Calculated properties

* amorphous SiO2 of low density, reaction Si-O + HCl → Si-Cl + H-O of one molecule with one Si-O bond, at one 1.64 Å bond picked for a low product, with the attacked Si bonded to 4 O, and the leaving O to 2 Si at an angle of 134° to the bond: transition-state theory on r²SCAN+rVV10 (remark: not checked against measurements; the glass is a bond-switching model; may be several orders of magnitude too high; rough, as the saddle's unstable mode wasn't resolved; no tunnelling or back reaction) log10 of the rate constant in s⁻¹ (once the molecule is beside the bond, 25 °C) -10.1, log10 of the rate per bond in s⁻¹ (in equilibrium with the gas at 1 bar, 25 °C) -11.7
* SiHCl3* → SiCl3* + H* step on ZrSi2(021) with Si termination and axes c < a < b: optB88-vdW//rev-vdW-DF2 (remark: the same calculation in rev-vdW-DF2 missed its lab check) activation barrier from the adsorbed reactant 0.20 eV, energy of the transition state relative to the gas-phase reactant -0.26 eV
* β-Si3N4(0001) functionalized with NH2 at 6.0/nm² and NH at 6.0/nm², band of the bend of CH bonded to two C (the 3rd highest in wavenumber of 9 such; 2 modes per cell) at the reacting site after the step N-H* + SiPh(OMe)3 → N-SiPh(OMe)2* + MeOH, simulation cell of 1.5 nm²: PBEsol (remark: not checked against measurements; the product may have lower forms) infrared intensity (per cell, field normal to the surface) 1.9 km/mol
* the aqueous conversion of [BiBr(H2O)7]²⁺ (dodecahedral, singlet) to [BiBr(H2O)6]²⁺ (pentagonal bipyramidal, singlet), balanced by liquid water: ωB97M-V/SMD//B3LYP-D4 with no outer waters (remark: not checked against measurements) standard Gibbs energy change at 25 °C 7.9 kJ/mol
* gaseous RuCpEt(CO), name: carbonyl(cyclopentadienyl)(ethyl)ruthenium: binary-encounter-Bethe (BEB) theory on G0W0 levels//ωB97X-D3(BJ) (remark: not checked against measurements) total electron-impact ionization cross section at 8 eV 0.126 Å², total electron-impact ionization cross section at 10 eV 1.25 Å², total electron-impact ionization cross section at 12 eV 2.90 Å², total electron-impact ionization cross section at 15 eV 5.80 Å², total electron-impact ionization cross section at 20 eV 11.7 Å², total electron-impact ionization cross section at 30 eV 20.2 Å²
* SiHCl3* → SiCl3* + H* on I-precovered, Si-terminated TaSi2(10-12) (6.5 I/nm²), A = 1.53 nm²: optB88-vdW//rev-vdW-DF2 (remark: the same calculation in rev-vdW-DF2 missed its lab check on clean surfaces' barriers; the surface itself rearranges; an adsorbed state may be short-lived; the barrier may be too high, as the path starts above the reactants' lowest state; the layer rearranges into a higher form than its reference, and a lower one may exist; the search may have missed a lower arrangement of the layer) activation barrier from the adsorbed reactant 3.16 eV
* monoclinic HfO2 (P21/c), Ba on Hf's site next to Nb on Hf's site, charge 0, spin 1/2, about C1 symmetry, nucleus: Hf with 7 O at 2.03 to 2.22 Å, 2.17 Å from the atom with the most spin: HSE06 (remark: this charge is never the stable one) net spin on the atom (in its Voronoi cell) -0.007 electrons, net p spin on the atom (in its PAW sphere) -0.001 electrons, net d spin on the atom (in its PAW sphere) -0.006 electrons
* 4H-SiC (P63mc), Ga on Si's site next to P on Si's site, 4H polytype, charge 0, on the Si site with 4 C at 1.89 to 1.90 Å and the Si site with 4 C at 1.88 to 1.89 Å, atom: C with 1 P at 1.78 Å, 2 Si at 1.88 Å and 1 Ga at 2.03 Å, 1.8 Å from the defect: r²SCAN Bader charge of C (ground state) -2.36 e, change in the Bader charge of C (from the perfect crystal) 0.41 e
* stibnite diantimony trisulfide, silver on the antimony site, 4c site, 6-fold coordinated by sulfur, average site–S distance 2.84 Å: r²SCAN+rVV10 distance from the Ag atom to its nearest neighbour, S (charge +2) 2.41 Å, displacement of the Ag atom from the lattice site (charge +2) 0.89 Å, distance from the Ag atom to its nearest neighbour, S (charge 0) 2.60 Å, displacement of the Ag atom from the lattice site (charge 0) 0.94 Å, distance from the Ag atom to its nearest neighbour, S (charge -1) 2.48 Å, displacement of the Ag atom from the lattice site (charge -1) 0.76 Å
* hexagonal gallium mononitride, calcium–silicon complex (Ca(Ga)–Si(Ga)), charge 0, C1 symmetry, local vibrational mode: the 9th highest of 9, in a phonon gap: r²SCAN (remark: its lab check passed, but had no case like this) harmonic wavenumber 396 cm-1, harmonic wavenumber (³⁰Si in place of ²⁸Si at the defect's Si) 390 cm-1, harmonic wavenumber (¹⁵N in place of ¹⁴N at an N 1.80 Å from the defect's Si) 394 cm-1
* the gas-phase addition Nb((CH3)3CN)(N(CH3)2)3 + BH3 → NbH(BH2NC(CH3)3)(N(CH3)2)3: PBE0-D3(BJ)//ωB97X-D3(BJ) (remark: not checked against measurements; part of the path wasn't followed, so the barrier may be higher; a lower saddle may exist) transition-state enthalpy at 298 K (relative to the separated reactants, singlet path, step 2 of 2) -97.1 kJ/mol
* reaction CN* → C* + N* on Sc/Si-terminated ScSi(010) (axes c < a < b): harmonic transition-state theory on RPBE//rev-vdW-DF2 (remark: a lower minimum than the products' lies just after the saddle) log10 of the backward rate constant in s⁻¹ (300 °C, per site at unit coverages) 5.7